Crystal  Case  Theory  Remark  Volume per cation site [Å³]  Mean in-plane stress (positive if tensile) [GPa]
tetragonal P42/nmc Hf₀.₅Zr₀.₅O₂ with Mg substituting 6.25% of the cation sites and charge-compensating vacancies on 3.12% of the O sites  +2% biaxial strain relative to the polar phase's (001) plane, lowest-energy orientation for this phase, one Hf₁₅Zr₁₅Mg₂O₆₂ SQS cell  r2SCAN+rVV10  the tetragonal cell is distorted, and is tetragonal only on average  34.41  8.1